formula & symmetry & functional & remark & formation energy referenced to the C2/m phases of BaCoS2O8 and BaCoSe2O8 [meV atom⁻¹] \\
\hline
monoclinic BaCoO8SSe & Cm, no. 8 & PBEsol+SOC & doubtful: it includes the strain energy of another functional's geometry & 3.991 \\